Calculated properties

amorphous InGaZnO4, Zn atom (bonded to 4 O; 3.76 Å from the defect) at an O vacancy holding two H (charge 0; as two H on metals; the missing O was bonded to 1 In, 1 Ga and 1 Zn; nearest metals Ga at 1.8 Å, Zn at 2.2 Å, In at 2.3 Å, Zn at 2.8 Å and Ga at 3.6 Å) by HSE06 on r²SCAN geometries (remark: such values missed their lab check; a learned potential made the glass; includes a lasting rearrangement of the glass) → ⁶⁷Zn quadrupole coupling constant (C_Q) -15.8 MHz